DFT results

| Crystal | Symmetry | System | Theory | Remark | Result | measured |
|---|---|---|---|---|---|---|
| C (carbon) | Fmmm | two-dimensional (2D) nanosheet, 2-layer | DFT (LDA) | - | cleavage energy 0.1 J/m2 | - |
| ScB2 (scandium diboride) | - | thin (11-20)-oriented layer, ~8 Å thick, outermost Sc replaced by Y | DFT (r2SCAN) | doubtful | electronic DOS in a window of about ±0.2 eV centered on the Fermi energy 0.381 states/eV per atom | - |
| orthorhombic calcium chloride | Pnnm | - | DFT (r2SCAN) | - | lattice parameter a 6.241 angstrom; b lattice parameter 6.494 angstrom; c-axis lattice parameter 4.158 angstrom; volumetric mass density 2.187 g cm⁻³; average distance from each atom to its closest neighbor 2.745 angstrom; closest atom–atom distance 2.745 angstrom | a = 6.24, c = 4.2 Å (on the paper's own axes), density 2.15 g/cm³ (hydrophilite) |
| ordered Sn0.5Ge0.5 | F-43m | Ga_{Sn}, 1 of 16 replaced | SevenNet-0 (machine-learned potential) | - | substitution energy E_sub -0.2 eV | - |